Pb3Br4Cl2, atomically thin sheet by HSE (remark: doubtful: it includes the strain energy of another functional's geometry) => ΔE_mix vs. isostructural 2D PbBr2 and 2D PbCl2 0.589 meV per atom
CuPt-ordered GaP0.5As0.5, (11-20) facet, 8.0 Å thick layer by HSE06@PBE => calculated minimum vertical band gap 1.535 eV; vs experimental value: GaP0.5As0.5 (alloy, F-43m): smallest direct gap 2.04 eV (polycrystal, 1e+17 carriers per cm³, 300 K, electroreflectance)
TiTaC (P3m1, #156), (11-20) facet, 9.2 Å thick layer by PET-OMat-S (machine-learned potential) => γ_surf 2.84 J/m2
Pr2Ni2I (P63/mmc, #194) by PET-OMat-S (machine-learned potential) => E_form -0.72 eV per atom